DFT results

With r2SCAN+rVV10, we obtain for 1L-WSSe (S side down) in contact with Td-WTe2 a unrelaxed work of separation of 0.272 J/m², a spacing of 3.416 Å, a work function of the contact of 4.488 eV and a change of vacuum level on adding the sheet of -0.588 eV.